1. dolomite MgCaC2O6 (No. 148), -2% equibiaxial strain in (0001): PET-OMat-S (machine-learned potential) E_strain 5.627 meV atom⁻¹, mean biaxial stress (tension positive) -4.107 GPa
2. rhombohedral YRbS2 (No. 166), biaxially strained by -3% in the (0001) plane, cell otherwise fixed: PBEsol E_strain 18.44 meV atom⁻¹, mean biaxial stress (tension positive) -3.896 GPa
3. trigonal MgGeN2 (No. 156), biaxially strained by +1.6% in the (0001) plane, cell otherwise fixed: WC E_strain 5.763 meV atom⁻¹, mean biaxial stress (tension positive) 5.170 GPa
4. RbO3Br (R3m), +0.5% biaxial strain in the (0001) plane: BLYP (remark: doubtful: it relaxed to a cell whose proportions differ from the given one's by over 8%) E_strain 0.100 meV atom⁻¹, mean biaxial stress (tension positive) 0.163 GPa
5. α-GeTe (R3m), +0.75% biaxial strain in the (0001) plane: r2SCAN E_strain 0.837 meV atom⁻¹, mean biaxial stress (tension positive) 0.700 GPa
6. rock-salt BaTe (No. 225), uniaxial strain ∥ [110]: -1.5%: MACE-MPA-0 (machine-learned potential) E_strain 1.253 meV atom⁻¹, uniaxial stress (tension positive) -0.600 GPa
7. rhombohedral AlBP2 (No. 160), uniaxial strain ∥ [11-20]: +1%: PBEsol E_strain 0.792 meV atom⁻¹, uniaxial stress (tension positive) 1.707 GPa
8. zinc-blende ZnO, +0.75% equibiaxial strain in (001): r2SCAN+rVV10 E_strain 0.416 meV atom⁻¹, mean biaxial stress (tension positive) 0.760 GPa